Simulation summary

AFI-type SiO2 at 250 K and 1 bar, CF4 alone by PBE-D4 -> Qst 25.4 kJ/mol, barrier to diffusion through the crystal 1.04 RT